First-principles data

Ir1 Pd2 Sn4 [R-3m, #166] by r2SCAN meta-GGA → enthalpy of formation -0.35 eV atom⁻¹
VPd2Cu [Fmmm], Cr substituting for V, 1 in 8 by DFT (PBEsol) → substitutional energy 0.67 eV
Fe1 Hf4 Zn3 [P4/mmm, #123], neutral vacant Fe site, supercell of 32 atoms by r2SCAN meta-GGA → electronic density of states near the Fermi level (within about 0.4 eV) 0.499 states/eV per atom, degree of spin polarisation around E_F 12.13 %, net magnetic moment of the simulation cell (spin only) 0.453 μB, largest atomic spin magnetic moment 1.578 μB
As2 Ba1 Fe1 Mn1 [I-4m2, #119], (100) slab, 5.9 Å slab by HSE06 hybrid DFT → calculated bandgap energy 0.00 eV
Ba3 Pt7 Sn2 [C2/m, #12], neutral vacant Ba site (20-fold site), 36-atom supercell, referenced to the pure elements by r2SCAN meta-GGA → defect formation energy 1.54 eV
Mg1 O6 W1 Zn2 [R3, #146], Al-for-Zn substitution (3-fold site), substituted fraction x = 1/8 by vdW-DF2 (remark: doubtful: it includes the strain energy of another functional's geometry) → substitutional energy -2.95 eV
P1 Pt1 Ru1 [F-43m, #216] by DFT-LDA (remark: doubtful: it includes the strain energy of another functional's geometry) → enthalpy of formation -0.52 eV atom⁻¹
ordered BaZnGe0.5Sn0.5 [P-6m2, #187] by DFT (PBEsol) → electronic density of states near the Fermi level (within about 0.4 eV) 0.409 states/eV per atom
RhPt3Pd3 [R-3], (0001) surface, 9.0 Å film by r2SCAN meta-GGA → surface energy γ 1.69 J/m²
Cu16 Ga4 Gd1 Sc3 [P-43m, #215] by PET-OMat-S (machine-learned potential) → incompressibility 109 GPa
Cd6 S2 Se1 Te3 [Cm, #8] by r2SCAN meta-GGA → m_h* (harmonic average over directions) 0.237 m_e
Al1 La1 [Cmcm, #63] by r2SCAN meta-GGA → cell length a 9.474 Å, cell length b 7.787 Å, c 5.764 Å
Ga1 La1 O4 Sr1 [I4mm, #107], (100) slab, 5.8 Å slab by r²SCAN+D3(BJ)-ATM → VBM depth below vacuum 4.42 eV
FeIr3 [Pm-3m], Au substituting for Fe, 1 in 8 by HSE06 hybrid DFT (remark: doubtful: it includes the strain energy of another functional's geometry) → substitutional energy 1.96 eV
Cd1 S2 Sn1 [P6_3mc, #186], (11-20) slab, 10.2 Å slab by mBEEF → VBM depth below vacuum 5.68 eV
Ru1 V8 [I4/mmm, #139] by r2SCAN meta-GGA → cell length a 8.951 Å, c 2.962 Å, ρ 7.117 g/cc, mean nearest-neighbor separation 2.568 Å, minimum interatomic distance 2.562 Å
Al1 Cu2 Sc1 [Fm-3m, #225], neutral Cu-on-Al antisite, 32-atom supercell, referenced to the pure elements by r²SCAN-L (remark: doubtful: it includes the strain energy of another functional's geometry) → defect formation energy 1.28 eV
CdZn3S3Te [Cm], (010) surface, 5.9 Å film by HSE06 hybrid DFT → surface energy γ 0.24 J/m²
Al9 Ga13 In2 N15 P9 [P31m, #157], two widely spaced dopants by DFT (PBEsol) → electronic density of states near the Fermi level (within about 0.4 eV) 0.079 states/eV per atom
YAgPd6O8 [Pm-3], F substituting for O, 1 in 16 by SevenNet-0 (machine-learned potential) → substitutional energy -0.69 eV
6H-BaRuO3 [P63/mmc], Sb substituting for Ru (site 2 of 2), 1 in 6 by r2SCAN meta-GGA → electronic density of states near the Fermi level (within about 0.4 eV) 0.595 states/eV per atom
S1 Zn1 [P3m1, #156], Sn-for-S substitution (site 8 of 8), substituted fraction x = 1/24 by DFT-LDA → net magnetic moment of the simulation cell (spin only) 0.000 μB, largest atomic spin magnetic moment 0.000 μB
Gd1 Mn2 Si2 [I4/mmm, #139], (100) slab, 3.9 Å slab by HSE06 hybrid DFT → calculated bandgap energy 0.00 eV
Si5 Sn1 [P3m1, #156], neutral vacant Sn site (site 1 of 2), supercell of 36 atoms by r2SCAN meta-GGA → electronic density of states near the Fermi level (within about 0.4 eV) 0.156 states/eV per atom